Calculated properties

compound & space group & theory & direct-transition absorption onset at α = 1 × 10⁴ cm⁻¹ [eV] & theoretical energy difference ΔE (absorption onset minus band gap) [eV] & direct-transition absorption onset at α = 10 × 10⁴ cm⁻¹ [eV] & direct absorption coefficient at 589 nm [per μm] & ideal solar conversion efficiency of a 0.5 micron thick PV cell without phonon-assisted absorption [%] \\
\hline
B2TeO5 & C2/c & r2SCAN+rVV10 shifted to the HSE06 gap & 5.16 & 0.16 & 5.25 & 0.00 & 0.0 \\
MnBa2Cl6 & P21/c & r2SCAN+U+rVV10 shifted to the HSE06 gap & 5.60 & 0.43 & 6.63 & 0.00 & 0.0 \\
BaCo2(AsO4)2 & P-1 & r2SCAN+U shifted to the HSE06 gap & 4.54 & 0.42 & 5.53 & 0.00 & 0.0 \\
CoLiK2Cl6 & P-3m1 & r2SCAN+U+rVV10 shifted to the HSE06 gap & 3.76 & 0.49 & 3.81 & 0.00 & 0.4 \\
Ba2PoI2 & P-3m1 & r2SCAN+rVV10 shifted to the HSE06 gap & 3.48 & 0.33 & 3.60 & 0.00 & 1.2 \\
UO2Cl2·H2O & P21/m & r2SCAN+rVV10 shifted to the HSE06 gap & 4.45 & 0.22 & 4.61 & 0.00 & 0.0 \\
SnNiMgO4 & Imma & r2SCAN+U shifted to the HSE06 gap & 4.57 & 1.41 & 5.33 & 0.00 & 0.1 \\
Cs3Tl3CaCl8 & R-3m & r2SCAN+rVV10 shifted to the HSE06 gap & 5.04 & 0.33 & 5.39 & 0.00 & 0.0 \\